Calculated properties

GaN (P63mc) with Mg on 2.78% of the Ga sites (1.2×10²¹ cm⁻³), periodic array of neutral dopants, at the undoped r2SCAN lattice, no spin-orbit coupling by HSE06 on r2SCAN geometries (remark: this method missed its lab check) => calculated change in the band gap on doping (between the host-like band edges) -0.037 eV
sulfur-doped InP (F-43m) with a dopant concentration of 3.1×10²⁰ atoms/cm³ (1.56% of the phosphorus replaced), periodic array of neutral dopants, at the undoped r2SCAN+rVV10 lattice, no spin-orbit coupling by LAK on r2SCAN geometries (remark: the same calculation in HSE06 missed its lab check) => calculated change in the band gap on doping (between the host-like band edges) -0.047 eV